DFT results

| compound | space group | case | method | remark | specific surface energy [J m-2] |
|---|---|---|---|---|---|
| AlRh2Li | Fm-3m, No. 225 | (111) surface plane | DFT-r2SCAN | - | 2.00 |
| wurtzite boron monophosphide | - | (11-20) surface plane | DFT-r2SCAN | - | 1.73 |
| ordered AgTe0.5S1.5 | Cc, No. 9 | (13-1) surface plane | r2SCAN+rVV10 | perhaps lowered by a distortion | 0.47 |
| FeMn2S3 | I4/mmm, No. 139 | (101) surface plane | DFT-r2SCAN | may be polar | 0.77 |
| GaFe6Mn | P-6m2, No. 187 | (0001) surface plane | DFT-r2SCAN | - | 1.97 |
| Cs8CrO5N9F | P1, No. 1 | (010) surface plane, no spin | r2SCAN+rVV10 | perhaps lowered by a distortion | 0.25 |
| MnLiP | Pnma, No. 62 | (011) surface plane | DFT-r2SCAN | - | 0.67 |
| SnBi2Sb2Se4 | P-3m1, No. 164 | (01-13) surface plane | r2SCAN+rVV10 | - | 0.51 |
| orthorhombic Nb2Ni4O9 | Pbcn, No. 60 | (110) surface plane | r2SCAN+U | - | 1.22 |
| Mn2IrPtAlSi | P21/m | (100) surface | DFT-r2SCAN | - | 1.42 |
| Fe8Mn | I4/mmm, No. 139 | (310) surface plane | DFT-r2SCAN | - | 2.42 |
| BiCdNa | F-43m, No. 216 | (310) surface plane | r2SCAN+rVV10 | perhaps lowered by a distortion | 0.53 |